DFT results

4H-silicon carbide (P6$_3$mc, no. 186), defect pair of O substituting for C and a vacancy on the Si sublattice, 4H polytype, C(h) and Si(k) sites, q = +1, S = 3/2, symmetry ~Cs
functional: PBEsol on HSE06 geometries
remark: such values missed their lab check; a state with opposed spins is lower; not HSE06's ground state; not corrected for spin contamination; values under 150 MHz may be the supercell's
spin-spin contribution to the zero-field splitting D: 1073 MHz
magnitude of the spin-spin contribution to the fine-structure parameter E: 14 MHz